Computed values

Within r²SCAN+U, CaNi2O3(O2) (No. 59) is found to have an energy above hull of 124 meV/atom and a density of 3.84 g/cm³.
Within r²SCAN, Ba4LaIn5 intermetallic (No. 123) is found to have a bulk modulus of 28 GPa.
Within r²SCAN, the tantalum nickel silicide Ta2NiSi2 (No. 12) is found to have a states at the Fermi level per eV per atom of its element (Ta 5d) of 0.23, a states at the Fermi level per eV per atom of its element (Ni 3d) of 0.11 and a states at the Fermi level per eV per atom of its element (Si 3p) of 0.033.
KNdSiSe4 (No. 4) was studied in r²SCAN+rVV10, where its hole mass (along b) equals 0.30 m_e, its hole mass (at 5° from the normal to the bc plane) equals 5.8 m_e and its hole mass (at 5° from c) equals 14 m_e.
SrHg2O2Cl2 (P21/c) was studied in r²SCAN shifted to the HSE06 gap, where its onset of direct absorption at 1 per μm equals 3.59 eV, its theoretical onset above band gap equals 0.50 eV, its onset of direct absorption at 10 per μm equals 4.46 eV, its direct absorption at 589 nm equals 0.00 per μm and its efficiency of an ideal solar cell 0.5 μm thick by direct absorption equals 1.4 %.
Within r²SCAN+rVV10, the calcium copper zinc antimonide Ca2CuZn2Sb3 (No. 194) is found to have a reflectance (450 nm) of 49 %, a reflectance (550 nm) of 52 %, a reflectance (633 nm) of 46 % and a reflectance (650 nm) of 45 %.
La2YCu6 intermetallic (No. 191) was studied in r²SCAN, where its reflectance (450 nm) equals 43 %, its reflectance (550 nm) equals 61 %, its reflectance (633 nm) equals 78 % and its reflectance (650 nm) equals 79 %.
Within r²SCAN, La2Ru2Al intermetallic (No. 71) is found to have a resistivity times mean free path along worst axis of 26.1 ×10⁻¹⁶ Ω m².
Within r²SCAN, TiInBi (Ima2) is found to have an electrons per atom (filled shells, Ti 3d) of 2.9, a band centre from the Fermi level (filled shells, Ti 3d) of -1.41 eV, an electrons per atom (filled shells, In 5s) of 1.4, a band centre from the Fermi level (filled shells, In 5s) of -5.04 eV, an electrons per atom (filled shells, In 5p) of 2.0 and an electrons per atom (filled shells, Bi 6s) of 1.7.
Sr2RhSn2 intermetallic (No. 12) was studied in r²SCAN, where its elastic constant (C44) equals 24.1 GPa, its elastic constant (C55) equals 23.9 GPa, its elastic constant (C66) equals 17.0 GPa, its elastic constant (C15) equals -0.1 GPa, its elastic constant (C25) equals 6.7 GPa and its elastic constant (C35) equals -5.2 GPa.
Within r²SCAN, Ba2In3Al5 intermetallic (No. 115) is found to have a reflectance (450 nm) of 65 %, a reflectance (550 nm) of 62 %, a reflectance (633 nm) of 61 % and a reflectance (650 nm) of 61 %.
Within r²SCAN, the strontium silver tin sulfide SrAg2SnS4 (No. 23) is found to have a bulk over shear modulus of 2.73, a longitudinal sound speed of 3.61 km/s, a transverse sound speed of 1.79 km/s, a mean sound speed of 2.01 km/s, a Debye temperature of 207 K and a minimum lattice thermal conductivity of 0.48 W/(m K).